With PET-OMAD-S (machine-learned potential), we obtain for HgSe3TeZn3 (R3m) a lowest zone-center optical phonon frequency (negative if imaginary) of 23.94 cm-1. With HSE06, we obtain for ZrCuAl (P-62m) a lowest zone-center optical phonon frequency (negative if imaginary) of 134.3 cm-1. Calculations on Ca3MgO (Pm-3m) with MACE-MPA-0 (machine-learned potential) yield a lowest zone-center optical phonon frequency (negative if imaginary) of 117.1 cm-1. With PET-OMat-S (machine-learned potential), we obtain for Al6CoFeMn4 (Amm2) a lowest zone-center optical phonon frequency (negative if imaginary) of 83.55 cm-1. Calculations on Pd8Mn (I4/mmm) with GGA-PBEsol yield a lowest zone-center optical phonon frequency (negative if imaginary) of 122.3 cm-1. With HSE06+D3(BJ), we obtain for C6H13ClN2 (Cmc21) (pressure: 3 GPa) a lowest zone-center optical phonon frequency (negative if imaginary) of 62.50 cm-1. With MACE-MPA-0 (machine-learned potential), we obtain for Sb2RuFeO6 (Cm) (remark: doubtful: it relaxed to a cell whose proportions differ from the given one's by over 8%) a lowest zone-center optical phonon frequency (negative if imaginary) of 53.56 cm-1. With PET-OMAD-S (machine-learned potential), we obtain for Al2Ga3V3 (Pmmm) a lowest zone-center optical phonon frequency (negative if imaginary) of 112.9 cm-1.